DFT results

Zn3S2Se (space group I-4m2), neutral O interstitial, 30-atom cell / HSE06 / max. displacement of host atoms: 0.458 Å
orthorhombic indium arsenate (InAsO4) (space group Cmcm), neutral oxygen vacancy defect (3-fold site), simulation box of 36 atoms / r2SCAN / max. displacement of host atoms: 0.249 Å